With r2SCAN, we obtain for monoclinic Ga7InN8 (space group Cm) (T/K = 600) a frequency below which heat is carried (50%) of 82 cm-1 and a frequency below which heat is carried (90%) of 205 cm-1.
With r²SCAN+rVV10, we obtain for rhombohedral VCr3GaTe8 (space group R3m) (T/K = 600) a frequency below which heat is carried (50%) of 31 cm-1 and a frequency below which heat is carried (90%) of 74 cm-1.
Calculations on rhombohedral TbTlSe2 (space group R-3m) (T/K = 600) with r²SCAN+rVV10 yield a frequency below which heat is carried (50%) of 34 cm-1 and a frequency below which heat is carried (90%) of 143 cm-1.
With r²SCAN+U, we obtain for tetragonal Fe2Sr2BaO6 (space group I4/mmm) (T/K = 300) a frequency below which heat is carried (50%) of 70 cm-1 and a frequency below which heat is carried (90%) of 313 cm-1.
Calculations on monoclinic ThTe3 (space group P21/m) (T/K = 300) with r²SCAN+rVV10 yield a frequency below which heat is carried (50%) of 28 cm-1 and a frequency below which heat is carried (90%) of 66 cm-1.
Calculations on ilmenite-type ZnTiO3 (space group R-3) (at 600 K) with r2SCAN yield a frequency below which heat is carried (50%) of 75 cm-1 and a frequency below which heat is carried (90%) of 306 cm-1.
With r²SCAN+rVV10, we obtain for anorpiment (As2S3) (T/K = 300) a frequency below which heat is carried (50%) of 33 cm-1 and a frequency below which heat is carried (90%) of 142 cm-1.
Calculations on rhombohedral VTiF6 (space group R-3) (T/K = 300) with r²SCAN+U yield a frequency below which heat is carried (50%) of 90 cm-1 and a frequency below which heat is carried (90%) of 328 cm-1.
With r²SCAN+rVV10, we obtain for Hg2As3Br (space group C2/c) (at 300 K) a frequency below which heat is carried (50%) of 26 cm-1 and a frequency below which heat is carried (90%) of 166 cm-1.
Calculations on Ti3TaN4 (space group Pm-3m) (at 600 K) with r2SCAN yield a frequency below which heat is carried (50%) of 90 cm-1 and a frequency below which heat is carried (90%) of 234 cm-1.
Calculations on orthorhombic Mn6SrO11 (space group Cmc21) (T/K = 300) with r²SCAN+U yield a frequency below which heat is carried (50%) of 71 cm-1 and a frequency below which heat is carried (90%) of 252 cm-1.
Calculations on MgB4O7 (space group Cmcm) (at 600 K) with r2SCAN yield a frequency below which heat is carried (50%) of 139 cm-1 and a frequency below which heat is carried (90%) of 419 cm-1.
Calculations on type-II clathrate Si (space group Fd-3m) (T/K = 300) with r2SCAN yield a frequency below which heat is carried (50%) of 71 cm-1 and a frequency below which heat is carried (90%) of 160 cm-1.
With r²SCAN+rVV10, we obtain for orthorhombic ScAgBaSe3 (space group Cmcm) (T/K = 300) a frequency below which heat is carried (50%) of 37 cm-1 and a frequency below which heat is carried (90%) of 127 cm-1.
Calculations on Nd3WO6(BO3) (space group P63) (at 600 K) with r2SCAN yield a frequency below which heat is carried (50%) of 47 cm-1 and a frequency below which heat is carried (90%) of 174 cm-1.
Calculations on Ba2AgF8 (space group Immm) (at 300 K) with r2SCAN yield a frequency below which heat is carried (50%) of 49 cm-1 and a frequency below which heat is carried (90%) of 196 cm-1.
With r²SCAN+U, we obtain for monoclinic MoCaSbO6 (space group C2/c) (T/K = 600) a frequency below which heat is carried (50%) of 65 cm-1 and a frequency below which heat is carried (90%) of 264 cm-1.
Calculations on monoclinic MgV2O10P2 (space group P21/c) (T/K = 300) with r²SCAN+U yield a frequency below which heat is carried (50%) of 75 cm-1 and a frequency below which heat is carried (90%) of 224 cm-1.
Calculations on swedenborgite Be4NaSbO7 (T/K = 300) with r2SCAN yield a frequency below which heat is carried (50%) of 92 cm-1 and a frequency below which heat is carried (90%) of 409 cm-1.
Calculations on monoclinic NiNb2Se2S4 (space group C2/m) (T/K = 300) with r²SCAN+rVV10 yield a frequency below which heat is carried (50%) of 55 cm-1 and a frequency below which heat is carried (90%) of 159 cm-1.
Calculations on Li9NS3 (space group Pm-3m) (at 300 K) with r2SCAN yield a frequency below which heat is carried (50%) of 96 cm-1 and a frequency below which heat is carried (90%) of 273 cm-1.
With r2SCAN, we obtain for scheelite-type VYO4 (T/K = 300) a frequency below which heat is carried (50%) of 87 cm-1 and a frequency below which heat is carried (90%) of 235 cm-1.
Calculations on type-II clathrate Ge (space group Fd-3m) (T/K = 300) with r2SCAN yield a frequency below which heat is carried (50%) of 38 cm-1 and a frequency below which heat is carried (90%) of 86 cm-1.
Calculations on orthorhombic MnMgSiO4 (space group Pnma) (T/K = 300) with r²SCAN+U yield a frequency below which heat is carried (50%) of 86 cm-1 and a frequency below which heat is carried (90%) of 233 cm-1.
Calculations on monoclinic Cu(IO3)2·2H2O (space group P21/c) (T/K = 300) with r²SCAN+rVV10 yield a frequency below which heat is carried (50%) of 45 cm-1 and a frequency below which heat is carried (90%) of 121 cm-1.
Calculations on rhombohedral In4CdAs4S (space group R3m) (T/K = 600) with r²SCAN+rVV10 yield a frequency below which heat is carried (50%) of 33 cm-1 and a frequency below which heat is carried (90%) of 77 cm-1.
With r2SCAN, we obtain for CdO (space group Fm-3m) (at 300 K) a frequency below which heat is carried (50%) of 51 cm-1 and a frequency below which heat is carried (90%) of 153 cm-1.
Calculations on tetragonal Ta2Si (space group I4/mcm) (T/K = 600) with r2SCAN yield a frequency below which heat is carried (50%) of 99 cm-1 and a frequency below which heat is carried (90%) of 148 cm-1.
With r2SCAN, we obtain for monoclinic Al2MgTeO6 (space group C2/c) (T/K = 300) a frequency below which heat is carried (50%) of 67 cm-1 and a frequency below which heat is carried (90%) of 212 cm-1.
With r2SCAN, we obtain for monoclinic Zr2Gd2O7 (space group C2/m) (T/K = 600) a frequency below which heat is carried (50%) of 48 cm-1 and a frequency below which heat is carried (90%) of 319 cm-1.
Calculations on hexagonal Pt3BiO8 (space group P63mc) (T/K = 600) with r2SCAN yield a frequency below which heat is carried (50%) of 49 cm-1 and a frequency below which heat is carried (90%) of 192 cm-1.
With r²SCAN+rVV10, we obtain for rhombohedral AcSI (space group R-3m) (T/K = 600) a frequency below which heat is carried (50%) of 36 cm-1 and a frequency below which heat is carried (90%) of 76 cm-1.